r²SCAN+rVV10 run on Cs3As2 (C2/c) finished: total magnetic moment per atom = 0.20 μB/atom
r²SCAN+rVV10 run on Tl9SmTe6 (I4/m) (remark: 4f levels left out) finished: E_above_hull = 0.0 meV atom⁻¹, theoretical density = 8.77 g/cm³, ΔHf (incl. SOC) = -0.528 eV per atom
DFT (r2SCAN) run on La2CoCu3As4 (P-4m2) finished: calculated bandgap energy = 0.00 eV
r²SCAN+rVV10 run on C16H8Cl2Cu2N4O2 (P-1) finished: ∂Eg/∂p = 50.0 meV/GPa, calculated slope of Eg versus the natural logarithm of volume = -1.02 eV, calculated direct-gap volume deformation potential aV = -0.10 eV, bulk modulus (K) = 20.4 GPa
DFT (r2SCAN) run on BaInOsO6 (P312) finished: magnitude of the Os spin magnetic moment with spin-orbit coupling = 0.34 μ_B
r²SCAN shifted to the HSE06 gap run on CuZnF5 (C2/c) finished: refractive index n (λ → ∞) = 1.83, ion-clamped dielectric constant = 3.36, RI at 589 nm = 1.95, long-wavelength birefringence = 0.140, birefringence at a wavelength of 589 nm = 0.195, Abbe no. = 8.2
hybrid DFT (HSE06) run on C4H14N2O6S2Zn (C2/c) finished: calculated bandgap energy = 6.23 eV
DFT (r2SCAN) run on Y5RhIn2 (Pbam) finished: CIE L* = 76, a* (CIELAB colour) = 2, b* (CIELAB color) = 10, CIELAB chroma = 10
r²SCAN+U run on YMnF5 (C2/c) finished: me* (DOS) = 0.64 mₑ, NC (300 K) = 1.3e+19 cm⁻³, spacing of the two lowest conduction bands in the spin channel of the CBM = 1.11 eV, density of states effective mass of holes = 27 mₑ, valence-band effective DOS at 300 K = 3.5e+21 cm⁻³, energy separation to the next valence band of the same spin = 0.54 eV
r²SCAN+rVV10 shifted to the HSE06 gap run on C27H41NO8S (P1) finished: refractive index n (λ → ∞) = 1.65, ion-clamped dielectric constant = 2.72, RI at 589 nm = 1.68, long-wavelength birefringence = 0.156, birefringence at a wavelength of 589 nm = 0.186, Abbe no. = 31
r²SCAN+U run on CoPdRh2O6 (Cmmm) finished: 2p orbital population per O atom (occupied states) = 4.9, DOS-weighted average of E − EF over occupied O 2p states = -4.26 eV
r²SCAN+rVV10 run on SrPt2Bi2 (P2_1/m) finished: main component Vzz of the EFG tensor at Sr = 3.75 ×10²¹ V/m², EFG asymmetry parameter η at the Sr site = 0.87, Sr quadrupolar coupling magnitude = 27.7 MHz, highest ν_NQR(Sr) = 4.32 MHz